Simulation summary

1. cubic Y2O3 in #206, Ga(Y), lattice site of multiplicity 8 and Wyckoff letter a, bonded to 6 O, bond lengths averaging 2.28 Å: r2SCAN (remark: this charge state isn't settled) μ_Ga in the PAW sphere at defect charge state q = +3 -0.01 μ_B